Within one-shot HSE06 on r2SCAN+rVV10 orbitals and geometries, a suspended 8-cation-layer-thick TiO₂ membrane cut parallel to the (100) plane of anatase (I41/amd) (2×1 slab, coverage of 7 HF per 72 Å² on each face) (remark: not checked against measurements; these methods wrongly put other TiO2 phases below rutile) is found to have a 0 K formation energy E_f relative to bulk rutile (P42/mnm) and HF(g) of -336.3 meV per cation and a ΔE_bulk of the parent crystal vs. rutile (P42/mnm) of -90.5 meV per cation.